formula & symmetry & method & effective DOS N$_v$ (T = 300 K) [cm^-3] & separation of the two highest valence bands in the VBM spin channel [eV] & E$_{VBM}$ − E$_{VBM}$(opposite spin) [eV] \\
\hline
Tl$_2$BaPuCl$_8$ & P2/m & r²SCAN+rVV10 & 2e+19 & 0.30 & 0.03 \\
CsAuPuS$_3$ & Cmcm & r²SCAN+rVV10 & 7e+19 & 0.29 & 0.45 \\
La$_2$MnGaO$_6$ & P2$_1$/c & r²SCAN+U & 2.5e+19 & 0.74 & 1.56 \\
ZnNiFeF$_6$ & P4$_2$nm & r²SCAN+U & 7.1e+20 & 0.00 & 1.80 \\